Computed values

1. L12 NbZn3 (Pm-3m): PET-OMat-S (machine-learned potential) formation enthalpy -0.17 eV atom⁻¹
2. RhCu3Al8 (C2): PBEsol (remark: doubtful: it includes the strain energy of another functional's geometry) formation enthalpy -0.30 eV atom⁻¹
3. Sn2CGe (P-4m2): PBE+D3(BJ) formation enthalpy 0.70 eV atom⁻¹
4. Zr2AuCuSi4 (P-4m2): PET-MAD-S 1.6 (machine-learned potential) formation enthalpy -0.50 eV atom⁻¹
5. Hf2Ta3C5 (C2/m): AM05 (remark: doubtful: it includes the strain energy of another functional's geometry) formation enthalpy -0.81 eV atom⁻¹
6. PdNi2Sn (Fm-3m): RPBE formation enthalpy -0.21 eV atom⁻¹
7. HfGeSi2O8 (I-4m2): MACE-MPA-0 (machine-learned potential) formation enthalpy -2.64 eV atom⁻¹
8. Cs2ZrBr3I3 (R3m): WC (remark: doubtful: it includes the strain energy of another functional's geometry) formation enthalpy -1.64 eV atom⁻¹
9. ScRh3B (Pm-3m): SCAN formation enthalpy -0.85 eV atom⁻¹
10. Pb6CdSe7 (R-3m): MACE-MPA-0 (machine-learned potential) formation enthalpy -0.56 eV atom⁻¹
11. LaRu2As2 (I4/mmm): PET-OMat-S (machine-learned potential) formation enthalpy -0.76 eV atom⁻¹
12. Mg3CdZn4S8 (Pm): MACE-MPA-0 (machine-learned potential) formation enthalpy -1.01 eV atom⁻¹
13. hexagonal barium vanadium trisulfide: PBE formation enthalpy -1.40 eV atom⁻¹
14. Mn6CBi4 (P63/mmc): PBE formation enthalpy 0.23 eV atom⁻¹
15. BaSrZr2O6 (Amm2): revPBE (remark: doubtful: it includes the strain energy of another functional's geometry) formation enthalpy -3.11 eV atom⁻¹
16. Ru4GeSi3 (Pm): PBE (remark: doubtful: it includes the strain energy of another functional's geometry) formation enthalpy -0.45 eV atom⁻¹
17. Li2FeCuO4 (I-4m2): PBEsol formation enthalpy -1.42 eV atom⁻¹
18. HfMoN2 (P-6m2): PW91 (remark: doubtful: it includes the strain energy of another functional's geometry) formation enthalpy -1.17 eV atom⁻¹
19. rock-salt zirconium(IV) carbide: PBEsol formation enthalpy -0.94 eV atom⁻¹; vs experiment: formation enthalpy = -48.5 kcal/mol (298 K)
20. Fe2Co5Pt3 (P3m1): PET-OMat-S (machine-learned potential) formation enthalpy 0.07 eV atom⁻¹
21. Co2Ni2GeSi3 (Pm): MACE-MPA-0 (machine-learned potential) formation enthalpy -0.47 eV atom⁻¹
22. VSnS4 (P-3m1): r²SCAN (remark: doubtful: it includes the strain energy of another functional's geometry) formation enthalpy -0.69 eV atom⁻¹
23. Ag2HOI (Pnma): PBE+D4 (remark: doubtful: it includes the strain energy of another functional's geometry) formation enthalpy -0.43 eV atom⁻¹
24. InGa3O6 (R3): r²SCAN (remark: doubtful: it includes the strain energy of another functional's geometry) formation enthalpy -1.97 eV atom⁻¹